Simulation summary

diamond cubic Si (Fd-3m, no. 227), Si_i, charge +1, spin 1/2, about C3v symmetry, nucleus: Si with 6 Si at 2.41 to 2.53 Å, part of the defect and with the most spin / DD-PBE0 on HSE06 geometries (remark: this charge is never the stable one) / net spin within the atom's Voronoi cell 0.217 electrons
4H-SiC (P63mc), interstitial C, 4H polytype, charge 0, spin 1, about Cs symmetry, nucleus: Si with 4 C at 1.85 to 1.89 Å, 5.33 Å from the atom with the most spin, mean of 4 alike / DD-PBE0 on HSE06 geometries / net spin within the atom's Voronoi cell 0.015 electrons
baddeleyite-type HfO2, V_O, charge -2, spin 1, on the O site with 4 Hf at a mean 2.20 Å, about C1 symmetry, nucleus: Hf with 6 O at 2.06 to 2.28 Å, 3.86 Å from the atom with the most spin / HSE06 (remark: the ground state is unsure) / net spin within the atom's Voronoi cell 0.170 electrons / s-projected spin magnetization within the atom's PAW sphere 0.002 electrons / integrated p spin density inside the atomic PAW sphere 0.003 electrons / integrated d spin density inside the atomic PAW sphere 0.116 electrons